Calculations on the reaction MoO2I2* → MoOI2* + O* on Mo(321) precovered with 7.2 CO per nm² (1.11 nm² cell) with harmonic transition-state theory on r2SCAN+rVV10//rev-vdW-DF2 (remark: the same calculation in rev-vdW-DF2 missed its lab check on clean surfaces' barriers; the layer rearranges into a higher form than its reference, and a lower one may exist; it may split as it lands; the saddle has no imaginary mode on a rigid slab; the surface itself rearranges; may be too fast, as any rise to the separated fragments isn't counted) yield a log10 of the rate constant of the forward reaction in s⁻¹ at 200 °C of 10.1, a log10 of the rate constant of the forward reaction in s⁻¹ at 300 °C of 10.5 and a log10 of the rate constant of the forward reaction in s⁻¹ at 400 °C of 10.8. With harmonic transition-state theory on r2SCAN+rVV10//rev-vdW-DF2, we obtain for the reaction Rh(C2H4)2(Cp)* → Rh(cyclo[CCHCHCHCH])(C2H4)2* + H* on Rh(211) precovered with 11.2 H per nm² (1.78 nm² cell) (remark: the same calculation in rev-vdW-DF2 missed its lab check on clean surfaces' barriers; an adsorbate's ring lies on the surface, and has nearly left its metal; an adsorbed state may be short-lived; the slab's lower magnetic state isn't used; may be too fast, as any rise to the separated fragments isn't counted) a log10 of the rate constant of the forward reaction in s⁻¹ at 200 °C of 6.3, a log10 of the rate constant of the forward reaction in s⁻¹ at 300 °C of 7.5 and a log10 of the rate constant of the forward reaction in s⁻¹ at 400 °C of 8.3. Calculations on the elementary step SiH2F2* → SiH2F* + F* on the Si-terminated ZrSi2(021) surface, axes c < a < b with harmonic transition-state theory on RPBE//rev-vdW-DF2 (remark: DFT didn't follow the whole path; the reactant is unbound in this method, so this means little) yield a log10 of the rate constant of the forward reaction in s⁻¹ at 200 °C of 5.5, a log10 of the rate constant of the forward reaction in s⁻¹ at 300 °C of 6.6 and a log10 of the rate constant of the forward reaction in s⁻¹ at 400 °C of 7.4. With harmonic transition-state theory on optB88-vdW//rev-vdW-DF2, we obtain for the reaction Ir(hfac)(CO)2* → Ir(CO)2* + hfac* on Ir(211) precovered with 7.7 O per nm² (1.82 nm² cell, hfac: hexafluoroacetylacetonate) (remark: the same calculation in rev-vdW-DF2 missed its lab check on clean surfaces' barriers; may be too fast, as any rise to the separated fragments isn't counted) a log10 of the rate constant of the forward reaction in s⁻¹ at 200 °C of 3.0, a log10 of the rate constant of the forward reaction in s⁻¹ at 300 °C of 4.9, a log10 of the rate constant of the forward reaction in s⁻¹ at 400 °C of 6.2 and a log10(sr) at 300 °C, with sr the reactive sticking coefficient without blocking by the layer of -0.4. With harmonic transition-state theory on optB88-vdW//rev-vdW-DF2, we obtain for the splitting of surface-bound PF into adsorbed fluorine and phosphorus atoms on Co/Si-terminated CoSi2(110) (remark: the same calculation in rev-vdW-DF2 missed its lab check on barriers) a log10 of the rate constant of the forward reaction in s⁻¹ at 200 °C of 9.2, a log10 of the rate constant of the forward reaction in s⁻¹ at 300 °C of 9.8, a log10 of the rate constant of the forward reaction in s⁻¹ at 400 °C of 10.1 and a log10(k_rev/s⁻¹) at 300 °C, per site at unit coverages of -1.2. Calculations on the loss of one H atom from adsorbed CH3OH to the Ru(0001) surface, leaving CH2OH* and H*, at an oxygen precoverage of 11.8 atoms per nm² (1.02 nm² cell) with harmonic transition-state theory on r2SCAN+rVV10//rev-vdW-DF2 (remark: the same calculation in rev-vdW-DF2 missed its lab check on clean surfaces' barriers; the barrier may be too high, as the path starts above the reactants' lowest state) yield a log10 of the rate constant of the forward reaction in s⁻¹ at 200 °C of 0.0, a log10 of the rate constant of the forward reaction in s⁻¹ at 300 °C of 2.3, a log10 of the rate constant of the forward reaction in s⁻¹ at 400 °C of 3.9, a log10(k_rev/s⁻¹) at 300 °C, per site at unit coverages of 8.0 and a log10(sr) at 300 °C, with sr the reactive sticking coefficient without blocking by the layer of -6.4. With harmonic transition-state theory on rev-vdW-DF2, we obtain for iodine transfer from cyclo[CH(SiI3)CHCHCHCH]* to the Ni/Si-terminated NiSi(010) surface (axes b < a < c), giving cyclo[CH(SiI2)CHCHCHCH]* + I* (remark: this method missed its lab check on barriers) a log10 of the rate constant of the forward reaction in s⁻¹ at 200 °C of 9.0, a log10 of the rate constant of the forward reaction in s⁻¹ at 300 °C of 9.7, a log10 of the rate constant of the forward reaction in s⁻¹ at 400 °C of 10.1 and a base-10 logarithm of the reactive sticking coefficient at 300 °C of 0.0. With harmonic transition-state theory on rev-vdW-DF2, we obtain for the reaction Rh(CH2CHCH2)(CO)2* → Rh(CO)2* + CH2CHCH2* on Si-terminated MnP-type RhSi(011) (axes b < a < c) precovered with 12.6 H per nm² (1.58 nm² cell) (remark: this method missed its lab check on clean surfaces' barriers; the layer rearranges into a higher form than its reference, and a lower one may exist; the surface itself rearranges; only an estimate, as no saddle converged; may be too fast, as any rise to the separated fragments isn't counted) a log10 of the rate constant of the forward reaction in s⁻¹ at 200 °C of 8.8, a log10 of the rate constant of the forward reaction in s⁻¹ at 300 °C of 9.8 and a log10 of the rate constant of the forward reaction in s⁻¹ at 400 °C of 10.4. With harmonic transition-state theory on rev-vdW-DF2, we obtain for the reaction Ti(CH3CH(CH2)CH3)CpCl2* → Ti(CH3C(CH2)CH3)CpCl2* + H* on Al-terminated γ-TiAl(110) (remark: this method missed its lab check on barriers; the barrier may be far too high, as the path may not begin at the reactant's lowest pose; further bonds break past the saddle) a log10 of the rate constant of the forward reaction in s⁻¹ at 200 °C of 7.0, a log10 of the rate constant of the forward reaction in s⁻¹ at 300 °C of 8.0, a log10 of the rate constant of the forward reaction in s⁻¹ at 400 °C of 8.8 and a log10(k_rev/s⁻¹) at 300 °C, per site at unit coverages of 9.8. With harmonic transition-state theory on r2SCAN+rVV10//rev-vdW-DF2, we obtain for the reaction Mo(N(CH3)2)4(NH3)* → Mo(N(CH3)2)3(NH3)* + N(CH3)2* on Mo/N-terminated β-Mo2N(001) (remark: the same calculation in rev-vdW-DF2 missed its lab check on barriers; may include the slab's own magnetism; only an estimate, as no saddle converged) a log10 of the rate constant of the forward reaction in s⁻¹ at 200 °C of 9.0, a log10 of the rate constant of the forward reaction in s⁻¹ at 300 °C of 9.7 and a log10 of the rate constant of the forward reaction in s⁻¹ at 400 °C of 10.2. Calculations on the reaction AlH(CH3)2Cl* → AlH(CH3)2* + Cl* on Al/Cu-terminated θ-CuAl2(101) with harmonic transition-state theory on rev-vdW-DF2 (remark: this method missed its lab check on barriers; a bond is so stretched that an adsorbate may be little more than its pieces) yield a log10 of the rate constant of the forward reaction in s⁻¹ at 200 °C of 9.7, a log10 of the rate constant of the forward reaction in s⁻¹ at 300 °C of 10.2 and a log10 of the rate constant of the forward reaction in s⁻¹ at 400 °C of 10.6. With harmonic transition-state theory on r2SCAN+rVV10//rev-vdW-DF2, we obtain for the reaction C2* → 2 C* on Al/Co-terminated CoAl(110) precovered with 6.6 AlCl per nm² (0.91 nm² cell) (remark: the same calculation in rev-vdW-DF2 missed its lab check on clean surfaces' barriers; the slab's lower magnetic state isn't used) a log10 of the rate constant of the forward reaction in s⁻¹ at 200 °C of -11.7, a log10 of the rate constant of the forward reaction in s⁻¹ at 300 °C of -7.4, a log10 of the rate constant of the forward reaction in s⁻¹ at 400 °C of -4.4 and a log10(k_rev/s⁻¹) at 300 °C, per site at unit coverages of -8.9. Calculations on the reaction AlH3(N(CH3)3)* → AlH2(N(CH3)3)* + H* on Al/Ir-terminated IrAl(110) precovered with 9.8 F per nm² (1.02 nm² cell) with harmonic transition-state theory on RPBE//rev-vdW-DF2 (remark: the surface itself rearranges; a bond is so stretched that an adsorbate may be little more than its pieces; the layer rearranges into a lower form than its reference; it may split as it lands; the layer has a lower arrangement that the search missed; counts from the reactant's rearranged layer; the top may be too high, as its layer is in a higher form than the reactant's; the search may have missed a lower arrangement of the layer; may include a further rebuilding of the surface; may be too fast, as any rise to the separated fragments isn't counted) yield a log10 of the rate constant of the forward reaction in s⁻¹ at 200 °C of 9.1, a log10 of the rate constant of the forward reaction in s⁻¹ at 300 °C of 9.8 and a log10 of the rate constant of the forward reaction in s⁻¹ at 400 °C of 10.3. Calculations on the reaction TaH(Cp)* → TaH* + (Cp)* on N-terminated ε-TaN(10-11) with harmonic transition-state theory on r2SCAN+rVV10//rev-vdW-DF2 (remark: the same calculation in rev-vdW-DF2 missed its lab check on barriers; a much lower path may exist; only an estimate, as no saddle converged) yield a log10 of the rate constant of the forward reaction in s⁻¹ at 200 °C of -11.4, a log10 of the rate constant of the forward reaction in s⁻¹ at 300 °C of -7.1, a log10 of the rate constant of the forward reaction in s⁻¹ at 400 °C of -4.1 and a log10(k_rev/s⁻¹) at 300 °C, per site at unit coverages of 2.6. Calculations on on-surface decomposition of Al(N(CH3)2)3Br* to Al(N(CH3)2)3* and Br* on D0₂₃ ZrAl3(110) with Al termination with harmonic transition-state theory on RPBE//rev-vdW-DF2 yield a log10 of the rate constant of the forward reaction in s⁻¹ at 200 °C of 10.0, a log10 of the rate constant of the forward reaction in s⁻¹ at 300 °C of 10.6, a log10 of the rate constant of the forward reaction in s⁻¹ at 400 °C of 11.1 and a log10(k_rev/s⁻¹) at 300 °C, per site at unit coverages of 2.5. With harmonic transition-state theory on r2SCAN+rVV10//rev-vdW-DF2, we obtain for the reaction Ni(Me-amd)2* → Ni(CH3NC(CH3)NCH2)(Me-amd)* + H* on Al-terminated Ni2Al3(10-11) (Me-amd: N,N'-dimethylacetamidinate) (remark: the same calculation in rev-vdW-DF2 missed its lab check on barriers; the barrier may be too low, as DFT didn't follow the whole path) a log10 of the rate constant of the forward reaction in s⁻¹ at 200 °C of -1.2, a log10 of the rate constant of the forward reaction in s⁻¹ at 300 °C of 1.4, a log10 of the rate constant of the forward reaction in s⁻¹ at 400 °C of 3.2, a log10(k_rev/s⁻¹) at 300 °C, per site at unit coverages of -4.7 and a base-10 logarithm of the reactive sticking coefficient at 300 °C of 0.0.